Task: estimate the LAK on r²SCAN geometries result for an O atom (neighbours Ga at 1.87 Å (which has 4 O), In at 2.04 Å (5 O), In at 2.11 Å (4 O); 2.51 Å from the defect) at an O vacancy holding one H (charge -1; as H on metal; the missing O was bonded to 1 Ga and 2 Zn; nearest metals Zn at 1.3 Å, Zn at 1.6 Å, Ga at 1.7 Å, In at 3.1 Å and Zn at 3.5 Å) in InGaZnO₄ in a low-density amorphous state at 5.24 g/cm³ (remark: such values missed their lab check; a learned potential made the glass; metals trap two of the electrons, and in HSE06 such forms are almost never as stable as charge +1).
Answer: ¹⁷O C_Q 4.16 MHz and η_Q 0.85